Computed values

[DFT (PBEsol)] trigonal Ag3Ga2 (No. 164): length of lattice vector a = 4.353 Å, c = 5.396 Å, mass per unit volume = 8.682 g/cm3, nearest-neighbor distance averaged over all atoms = 2.622 Å
[DFT (PBEsol)] tetragonal Fe3CoMn2 (No. 123), at 10 GPa (remark: doubtful): length of lattice vector a = 2.407 Å, c = 10.28 Å, mass per unit volume = 9.375 g/cm3, nearest-neighbor distance averaged over all atoms = 2.407 Å, shortest center-to-vertex distance in the Fe coordination polyhedron = 2.407 Å, maximum first-shell bond length around iron = 2.422 Å